Crystal; Symmetry; System; Theory; Remark; Result
CsW2O6; Fd-3m; -1% biaxial strain in the (001) plane; DFT-PBE; -; "DOS within ~0.4 eV of E_F 0.506 states/eV per atom; total energy per atom referenced to zero strain 2.669 meV atom⁻¹; average of the two in-plane principal stresses (tension taken as positive) -2.502 GPa"
Nb2ZrN3; #10; -; DFT-PBE; -; DOS within ~0.4 eV of E_F 0.427 states/eV per atom
Cd3S2Se; P2/m; -2.4% biaxial strain in the (001) plane; PBE+rVV10L; -; DOS within ~0.4 eV of E_F 0.096 states/eV per atom
Sc2NbVAl4Sb4; #21; (010) in-plane biaxial strain of -1.6%; DFT-PBE; -; DOS within ~0.4 eV of E_F 0.539 states/eV per atom
NbWO5; #47; -; DFT-PBE; -; DOS within ~0.4 eV of E_F 0.295 states/eV per atom
HfZrMo2Si2; #26; (001) in-plane biaxial strain of -0.8%; DFT-PBEsol; -; "DOS within ~0.4 eV of E_F 0.457 states/eV per atom; total energy per atom referenced to zero strain 2.333 meV atom⁻¹; average of the two in-plane principal stresses (tension taken as positive) -2.765 GPa"
SnTe5; #63; -; optB88-vdW; doubtful; DOS within ~0.4 eV of E_F 0.548 states/eV per atom
Ta3CB2; #38; -; r2SCAN+rVV10; -; DOS within ~0.4 eV of E_F 0.361 states/eV per atom
Fe7NiB4; Amm2; at 10 GPa; DFT-PBEsol; -; "DOS within ~0.4 eV of E_F 0.817 states/eV per atom; electron spin polarization in an energy window around E_F -13.48 %; maximum atom-resolved spin moment 1.911 μB"
InCuO; #67; under an applied pressure of 15 GPa; DFT-PBE; -; DOS within ~0.4 eV of E_F 0.238 states/eV per atom
vanadium dioxide; #139; -; DFT-r2SCAN; -; "DOS within ~0.4 eV of E_F 0.317 states/eV per atom; electron spin polarization in an energy window around E_F 97.62 %; maximum atom-resolved spin moment 1.048 μB"
Mg10Al3In; #8; -; DFT-r2SCAN; -; DOS within ~0.4 eV of E_F 0.345 states/eV per atom